Calculations on the (11-20) facet of HgZnSSe (R3m) (film thickness 4.1 Å) with DFT-PBEsol yield a surface energy per unit area of 0.26 J/m².
With PW91, we obtain for the (11-20) surface of MgZnO2 (P3m1) (8.2 Å film) a surface energy per unit area of 1.27 J/m².
Calculations on the (110) facet of Ti (titanium) (Fm-3m) (film thickness 5.7 Å) with CHGNet 0.3.0 (machine-learned potential) yield a surface energy per unit area of 0.99 J/m². Experiment gives Ti (phase not stated) a mean surface energy of 1.69 J/m² (at melting point).
Calculations on the (111) surface of AuCu3-type ScIn3 (Pm-3m) (10.3 Å film) with DFT-PBEsol yield a surface energy per unit area of 0.73 J/m².
Calculations on the (111) facet of L12 Ni3Fe (film thickness 4.0 Å) with PW91 (remark: doubtful: it includes the strain energy of another functional's geometry) yield a surface energy per unit area of 1.96 J/m².
Calculations on the (11-20) facet of Al2CTe (R3m) (film thickness 7.2 Å) with DFT-r2SCAN (remark: doubtful: it includes the strain energy of another functional's geometry) yield a surface energy per unit area of 0.51 J/m².
With DFT-PBE, we obtain for the (10-10) facet of wurtzite indium monoantimonide (P63mc) (film thickness 8.1 Å) a surface energy per unit area of 0.29 J/m².
With DFT-PBE, we obtain for the (001) surface of Cr2VTe4 (C2/m) (12.3 Å film) a surface energy per unit area of 0.78 J/m².
With rSCAN, we obtain for the (11-20) facet of WAlN2 (P3m1) (film thickness 7.4 Å) (remark: doubtful: it includes the strain energy of another functional's geometry) a surface energy per unit area of 1.36 J/m².
Calculations on the (11-20) facet of CdZnSSe (P3m1) (film thickness 8.2 Å) with Stillinger-Weber (force field) yield a surface energy per unit area of 0.93 J/m².
Calculations on the (100) facet of SrCdSbF (P4/nmm) (film thickness 6.6 Å) with PBE+D3(BJ) (remark: doubtful: it includes the strain energy of another functional's geometry) yield a surface energy per unit area of 0.79 J/m².
Calculations on the (10-10) facet of CdZn2Se3 (P63mc) (film thickness 10.6 Å) with DFT-PBEsol yield a surface energy per unit area of 0.30 J/m².
Calculations on the (11-20) facet of InTiAs2 (P3m1) (film thickness 6.3 Å) with DFT-PBEsol (remark: doubtful: it includes the strain energy of another functional's geometry) yield a surface energy per unit area of 0.47 J/m².
Calculations on the (11-20) surface of CaAl2PbSi (P3m1) (4.3 Å film) with PBE+D3(BJ) (remark: doubtful: it includes the strain energy of another functional's geometry) yield a surface energy per unit area of 0.78 J/m².
Calculations on the (100) facet of MgHgZnTe3 (Imm2) (film thickness 8.9 Å) with DFT-PBEsol yield a surface energy per unit area of 0.27 J/m².
With WC, we obtain for the (0001) facet of 4H-metallic silver (film thickness 7.3 Å) (remark: doubtful: it includes the strain energy of another functional's geometry) a surface energy per unit area of 0.96 J/m². Experiment gives Ag (Fm-3m) a mean surface energy of 1.14 J/m².
Calculations on the (010) facet of Sb4S3Te3 (C2/m) (film thickness 4.1 Å) with DFT-PBE yield a surface energy per unit area of 0.08 J/m².
With DFT-PBE, we obtain for the (110) surface of ZrOs (Pm-3m) (9.3 Å film) a surface energy per unit area of 2.34 J/m².
With DFT-PBE, we obtain for the (10-10) facet of LiCl (lithium chloride) (P63mc) (film thickness 6.8 Å) a surface energy per unit area of 0.19 J/m².
With PET-OMat-S (machine-learned potential), we obtain for the (10-10) facet of NaHg2 (P6/mmm) (film thickness 13.4 Å) a surface energy per unit area of 0.32 J/m².
Calculations on the (110) surface of Ni2SiGe (Pmc21) (8.7 Å film) with rev-vdW-DF2 (remark: doubtful: it includes the strain energy of another functional's geometry) yield a surface energy per unit area of 1.62 J/m².
With DFT-PBEsol, we obtain for the (110) facet of zinc-blende gallium(III) antimonide (F-43m) (film thickness 4.3 Å) a surface energy per unit area of 0.47 J/m².
Calculations on the (100) facet of Y2AlSi2 (Immm) (film thickness 6.1 Å) with DFT (LDA) (remark: doubtful: it includes the strain energy of another functional's geometry) yield a surface energy per unit area of 1.71 J/m².
With MACE-MPA-0+D3(BJ) (machine-learned potential), we obtain for the (010) facet of demicheleite-(I) (bismuth thioiodide) (film thickness 6.2 Å) a surface energy per unit area of 0.55 J/m².
Calculations on the (11-20) surface of ZrWC2 (P-6m2) (9.3 Å film) with DFT-PBEsol yield a surface energy per unit area of 3.59 J/m².
Calculations on the (001) facet of rock-salt niobium(IV) carbide (Fm-3m) (film thickness 13.5 Å) with DFT-PBE yield a surface energy per unit area of 1.36 J/m². Experiment gives NbC (Fm-3m) a mean surface energy of 2.35 J/m².
With PET-OMat-S (machine-learned potential), we obtain for the (10-10) facet of ZrTi2 (P6/mmm) (film thickness 12.1 Å) a surface energy per unit area of 1.96 J/m².
Calculations on the (010) surface of CoNiSi2 (Pmc21) (5.8 Å film) with PET-OMat-S (machine-learned potential) yield a surface energy per unit area of 2.89 J/m².
Calculations on the (110) facet of Ti2AuCu (P4mm) (film thickness 4.5 Å) with DFT-PBE (remark: doubtful: it includes the strain energy of another functional's geometry) yield a surface energy per unit area of 1.59 J/m².
Calculations on the (110) facet of cubic scandium(III) nitride (film thickness 11.1 Å) with DFT (LDA) (remark: doubtful: it includes the strain energy of another functional's geometry) yield a surface energy per unit area of 3.16 J/m².
With PBE+U, we obtain for the (100) surface of ramsdellite MnO2 (Pnma) (18.1 Å film) (remark: not the ground state; doubtful: it includes the strain energy of another functional's geometry) a surface energy per unit area of 1.18 J/m².
Calculations on the (001) surface of Ta3Ge2Si4 (C2) (20.0 Å film) with r2SCAN+rVV10 (remark: doubtful: it includes the strain energy of another functional's geometry) yield a surface energy per unit area of 2.43 J/m².